DFT results

Q: What does r2SCAN+SOC give for a tetragonal NbSiSb(100) slab in P4/nmm, tetragonal (3.6 Å thick film)?
A: The γ_surf is 1.64 J/m^2.

Task: estimate the PBEsol result for the (010) surface of VNiGe in P21/m (8.1 Å film).
Answer: γ_surf 2.19 J/m^2

Q: What does BEEF-vdW give for the (110) surface of CuZnBi in F-43m (4.4 Å film) (remark: doubtful: it includes the strain energy of another functional's geometry)?
A: The γ_surf is 0.28 J/m^2.

Q: What does PBEsol give for a tetragonal K2CdSnS4(001) slab in I-42m, tetragonal (6.7 Å thick film)?
A: The γ_surf is 0.73 J/m^2.

Q: What does r2SCAN+SOC give for a trigonal AuAgCuIn(11-20) slab in P3m1, trigonal (8.9 Å thick film) (remark: doubtful: it includes the strain energy of another functional's geometry)?
A: The γ_surf is 0.62 J/m^2.

Task: estimate the PBEsol result for an orthorhombic HfCoSi2(001) slab in Cmcm, orthorhombic (3.9 Å thick film).
Answer: γ_surf 1.81 J/m^2

Q: What does BEEF-vdW give for a monoclinic Ni3Sb2As2(010) slab in P21/c, monoclinic (6.4 Å thick film) (remark: doubtful: it includes the strain energy of another functional's geometry)?
A: The γ_surf is 0.88 J/m^2.

Task: estimate the HSE06 result for a monoclinic Sr2IrGa2(010) slab in C2/m, monoclinic (6.5 Å thick film) (remark: doubtful: it includes the strain energy of another functional's geometry).
Answer: γ_surf 0.78 J/m^2

Task: estimate the HSE06 result for the (100) surface of Ag4Cu in Cmcm (5.9 Å film) (remark: doubtful: it includes the strain energy of another functional's geometry).
Answer: γ_surf 0.91 J/m^2

Task: estimate the r2SCAN result for a tetragonal CsPbCl2Br(101) slab in P4/mbm, tetragonal (9.4 Å thick film).
Answer: γ_surf 0.19 J/m^2

Task: estimate the PET-OMat-S (machine-learned potential) result for the (10-11) surface of Pt3Ag2 in R-3m (9.6 Å film).
Answer: γ_surf 1.41 J/m^2

Task: estimate the LDA result for a tetragonal KAuTe2(100) slab in P4/mbm, tetragonal (8.0 Å thick film) (remark: doubtful: it includes the strain energy of another functional's geometry).
Answer: γ_surf 0.21 J/m^2

Q: What does BEEF-vdW give for the (11-20) surface of DyCd2 in P6/mmm (4.9 Å film) (remark: doubtful: it includes the strain energy of another functional's geometry)?
A: The γ_surf is 0.76 J/m^2.

Q: What does r2SCAN+D3(BJ)-ATM give for a tetragonal TiAu3Zn2(110) slab in P4/mmm, tetragonal (8.6 Å thick film)?
A: The γ_surf is 1.35 J/m^2.

Q: What does HSE12s give for an orthorhombic Sc3CoCu2(010) slab in Cmmm, orthorhombic (13.4 Å thick film) (remark: doubtful: it includes the strain energy of another functional's geometry)?
A: The γ_surf is 1.28 J/m^2.

Task: estimate the SG4 result for the (110) surface of Ba2Ir3O8 in C2/m (16.7 Å film) (remark: doubtful: it includes the strain energy of another functional's geometry).
Answer: γ_surf 0.77 J/m^2